Formula, Symmetry, System, Theory, Remark, Result
decomposition of surface-bound MoO2Cl2 to surface-bound MoO2Cl and Cl on Mo(110) with 10.7 coadsorbed Si atoms per nm², -, 1.12 nm² cell, r²SCAN+rVV10//rev-vdW-DF2, the same calculation in rev-vdW-DF2 missed its lab check on clean surfaces' barriers; an adsorbed state may be short-lived, barrier height from the adsorbed reactant to the transition state 0.34 eV
gas-phase dissociation SiHEt⁻ → SiEt⁻ + H, -, -, ωB97M-V//ωB97X-D3(BJ), not checked against measurements, 0 K dissociation energy 3.17 eV
PhSH adsorbed on α-cristobalite SiO2(101) with 2.4 OSiMe3 and 2.4 OH per nm², -, "coverage 0.61 per nm², intact", r²SCAN+rVV10, "not checked against measurements; distant slab atoms move, so it may depend on the cell's size; one of several forms of this termination", "electronic adsorption energy ΔE_ads, exothermic negative -0.67 eV"
fcc Ir, Fm-3m, Pt_Ir defect, RPBE, the same calculation in PBEsol missed its lab check, "trace of the relaxation volume tensor 1.2 Å^3; strain derivative of the formation energy under tensile biaxial strain in the (111) plane -36 meV/%; strain coefficient of the formation energy for uniaxial stress along [100], tension positive -11 meV/%"
"PH2(ads) → PH(ads) + H(ads) on Si-terminated RhSi(011) (MnP type, axes b < a < c)", -, -, harmonic transition-state theory on RPBE//rev-vdW-DF2, -, "200 °C forward rate constant, log10(k/s⁻¹) 9.1; 300 °C forward rate constant, log10(k/s⁻¹) 9.8; 400 °C forward rate constant, log10(k/s⁻¹) 10.3; log10 of the backward rate constant in site⁻¹ s⁻¹ at 300 °C and unit coverages 7.7"
adsorbate-free Cu (111) facet, -, "surface Cu atom (bonded to 9 Cu, and to Si of the adsorbate; level with the adsorbate-free surface's top heavy atom; one of 2 alike) beside reacted SiH2I2 (split into H2ISi (on Cu) and I (on Cu)), coverage 1.14 per nm²", PBEsol ΔSCF on r²SCAN+rVV10 geometries, "its lab check passed, but had no case like this; other products may be lower", "Cu 2p3/2 BE (vs. E_F, one-point calibration to experiment) 932.81 eV; XPS chemical shift of Cu 2p3/2 from the substrate component 0.00 eV"
"Gd/Ta co-substituted Pca2₁ ZrO2 (Gd on 3.12% of cation sites, Ta on 3.12% of cation sites)", -, "stress-free, one quasi-random Zr30GdTaO64 cell, uniform polarization reversal with the polar and spacer layers swapping roles", r²SCAN, not checked against measurements; another path to the same state is lower, switching barrier E_b 70.8 meV per formula unit
reaction Pt(CH3)2(cod)* + H* → Pt(CH3)(cod)* + CH4* on Si-terminated PtSi(011) (axes b < a < c), -, "cod: 1,5-cyclooctadiene", harmonic transition-state theory on optB88-vdW//rev-vdW-DF2, the same calculation in rev-vdW-DF2 missed its lab check on barriers, log10 of the forward reaction rate per site in s⁻¹ at unit coverages and 200 °C 3.0; log10 of the forward reaction rate per site in s⁻¹ at unit coverages and 300 °C 4.6; log10 of the forward reaction rate per site in s⁻¹ at unit coverages and 400 °C 5.8; log10 of the backward rate constant in site⁻¹ s⁻¹ at 300 °C and unit coverages -0.6
monoclinic Ga2O3, -, "W_Ga defect, octahedral Ga site, charge +3", GGA-PBEsol, -, on-site IFC of W (softest axis) 33.8 eV/Å²; on-site force constant of W along the intermediate principal axis 36.9 eV/Å²; on-site IFC of W (stiffest axis) 42.3 eV/Å²
Si dangling bond (backed by two Si and one O) with added H near the interface of SiO2 on Si(001) (model 3), -, 0.8 Å into the Si from interface 2, HISS, one site in one model; a lower structure may be missing; the same calculation in HSE06 missed its lab check, "energy of the passivation reaction with respect to free H2 molecules, for a Fermi level at the center of the Si bandgap (negative values exothermic) -1.14 eV"
scission of surface-bound Ti(NH)Cl2 into surface-bound TiCl2 and NH on the N/Ti termination of TiN(100), -, -, harmonic transition-state theory on rev-vdW-DF2, "this method missed its lab check on barriers; the barrier may be too low, as DFT didn't follow the whole path", "200 °C forward rate constant, log10(k/s⁻¹) -15.2; 300 °C forward rate constant, log10(k/s⁻¹) -10.4; 400 °C forward rate constant, log10(k/s⁻¹) -7.0; log10 of the backward rate constant in site⁻¹ s⁻¹ at 300 °C and unit coverages 6.4"
"HF/m-ZrO2(-111), hydroxylated (terminal OH: 2.3 nm⁻², bridging OH: 2.3 nm⁻², H2O: 2.3 nm⁻²)", -, "coverage 0.75 per nm², intact", rev-vdW-DF2//r²SCAN+rVV10, "not checked against measurements; at best metastable, as a reacted form is lower in r2SCAN+rVV10", "electronic adsorption energy ΔE_ads, exothermic negative -0.78 eV"